First-principles data

Crystal; Case; Functional; Remark; ⁶¹Ni isotropic hyperfine coupling constant a_iso [MHz]
Si (silicon); indium at a substitutional site complexed with an interstitial nickel atom, charge 0, spin 1/2, about Cs symmetry, nucleus: Ni with 5 Si at 2.27 to 2.37 Å and 1 In at 2.53 Å, part of the defect and with the most spin; r²SCAN on HSE06 geometries; "transition-metal guests' couplings missed their lab check; much of the isotropic part may be the PAW potential's error; the orbital term is left out, and may be large"; 41.7
sinoite (disilicon dinitride oxide); nickel-for-silicon substitution, charge -1, spin 3/2, about C1 symmetry, nucleus: Ni with 1 O at 1.78 Å and 3 N at 1.87 to 1.88 Å, part of the defect and with the most spin; DFT-HSE06; "transition-metal guests' couplings missed their lab check; much of the isotropic part may be the PAW potential's error; the orbital term is left out, and may be large"; 61.2